Computed values

With r²SCAN, we obtain for Sc₄C₂As (space group Cmcm, #63) (remark: only rough, in a semimetal) an intermediate-to-maximum principal plasma frequency ratio of 0.95.